Calculated properties

Crystal & Symmetry & Functional & Result \\
\hline
orthorhombic Ta-V-Pt compound TaV₂Pt & Ama2 & r²SCAN & elastic constant (C11) 426 GPa; elastic constant (C12) 114 GPa; elastic constant (C13) 111 GPa; elastic constant (C22) 356 GPa; elastic constant (C23) 184 GPa; elastic constant (C33) 366 GPa \\
tetragonal cesium magnesium indium chloride Cs₂Mg₂InCl₇ & I4/mmm & r²SCAN+rVV10 & quadrupole coupling size (Mg) 2.21 MHz; highest NQR line (Mg) 0.664 MHz; field gradient Vzz (In) 0.007 ×10²¹ V/m²; field gradient's asymmetry (In) 0.00; quadrupole coupling size (In) 0.137 MHz; highest NQR line (In) 0.023 MHz \\
monoclinic Ti-Au-Zn compound TiAu₂Zn₆ & C2/m & r²SCAN & permittivity at 633 nm (ε1) -0.34; permittivity at 633 nm (ε2) 28 \\
tetragonal Mg-Co compound MgCo₈ & I4/mmm & r²SCAN & wavelength (dip in reflectance) 420 nm; reflectance (dip in reflectance) 56 % \\
Ca2AlRhO5 & Cmc21 & r²SCAN & electron effective mass 1.40 m_e \\
tetragonal Ta-Mo-Ir compound Ta₃Mo₂Ir & P4/mmm & r²SCAN & reflectance (450 nm) 59 %; reflectance (550 nm) 63 %; reflectance (633 nm) 64 %; reflectance (650 nm) 65 % \\
triclinic C₈H₈AgN₃O₃ & P1̄ & r²SCAN+rVV10 & bulk over shear modulus 3.29; longitudinal sound speed 3.71 km/s; transverse sound speed 1.72 km/s; mean sound speed 1.94 km/s; Debye temperature 272 K; minimum lattice thermal conductivity 0.88 W/(m K) \\
monoclinic barium calcium tin sulfide Ba₂CaSnS₄ & P2/m & r²SCAN+rVV10 & bulk over shear modulus 1.86; longitudinal sound speed 4.68 km/s; transverse sound speed 2.62 km/s; mean sound speed 2.92 km/s; Debye temperature 286 K; minimum lattice thermal conductivity 0.60 W/(m K) \\